DFT results

Task: estimate the PBEsol+D3(BJ) result for Mg3Se2S (Cm).
Answer: V/N 24.7 Å3/atom